HSE06 gives monoclinic Hg₄STeSe₂ (#8) (remark: doubtful: it includes the strain energy of another functional's geometry) an E_mix (ref. Hg₄SSe₃ and Hg₄STe₃, both Cm) of 8.128 meV per atom.